DFT results

Within GGA-PBEsol, tetragonal W2TiC in P4/nmm, tetragonal is found to have a volume of 13.2 Å³/atom.